Simulation summary

Within DD-r2SCANH, ScInN2 (space group C2/c) is found to have a theoretical max. energy gap near EF of 2.949 eV and a theoretical HOMO-LUMO energy gap ΔEHL of 2.949 eV.
Within r²SCAN, a mercury-on-silver substitution in RaAgSF (space group P4/nmm) (1 in 8) is found to have a cell parameter a of 4.353 Å, a unit-cell parameter c of 9.591 Å, an average bond length at the dopant site (4 nearest neighbors) of 2.853 Å and a ΔV_atom/V_atom of 1.371 %.
MnRu2RhGa2 (space group C2/m) was studied in HSE06 (remark: not the ground state), where its enthalpy of formation equals -0.55 eV/atom.
A (010)-oriented surface of Rb4IrO4 (space group C2/m) (12.9 Å film) was studied in r²SCAN, where its electron affinity (EA) equals 2.72 eV.